Calculated properties

[r2SCAN] NdIrIn2 (space group Cmcm, orthorhombic) (remark: metallic, and in good metals electrons carry most of the heat): electronic thermal conductivity κ_e at 300 K estimated using the Wiedemann-Franz law = 18 W m⁻¹ K⁻¹, B/G ratio = 2.98, longitudinal acoustic velocity = 3.66 km/s, sound velocity v_T (shear mode) = 1.76 km/s, v_m = 1.98 km/s, characteristic Debye temperature Θ = 208 K, κ_min = 0.50 W m⁻¹ K⁻¹
[r²SCAN+rVV10] C7H7N5O2S (space group P-1, triclinic): compression modulus = 13 GPa
[HSE06] YCrO3 (space group C2/c, monoclinic): computed bandgap energy = 4.21 eV
[r²SCAN+rVV10] InSnF3 (space group P21/m, monoclinic): minimum Sn–F interatomic distance = 2.06 Å, minimum In–F interatomic distance = 2.43 Å